Calculated properties

DFT-r2SCAN predicts that the tetragonal Pt4Ta (301) surface (#87) has a work function φ of 4.86 eV.
DFT-r2SCAN predicts that delta′-SrSiO3 has a modulus of rigidity of 45 GPa and a Young's modulus E of 115 GPa.